Computed values

| compound | case | functional | result |
|---|---|---|---|
| one Sc atom on free-standing monolayer h-BN with a six-atom hole (one ring) whose 6 rim atoms each carry one H | at the transition state for passing through | r2SCAN+rVV10 | nearest-neighbour Sc–N distance 2.44 angstrom; deformation energy of the sheet 2.51 eV |
| gaseous Sc(nacnac)3 | nacnac: N,N'-dimethyl-2,4-pentanediiminato | PBE0-D3(BJ) | d$_{min}$(Sc-N), central atom to ligand 2.189 angstrom; maximum centre–ligand Sc–N bond distance 2.237 angstrom; IAO atomic charge at the Sc center 1.37 e; central-atom Sc charge from Bader charge analysis 2.10 e |